Computed values

r²SCAN gives CoCuSi₂Sr₂ (#115) a formation energy of -0.35 eV per atom.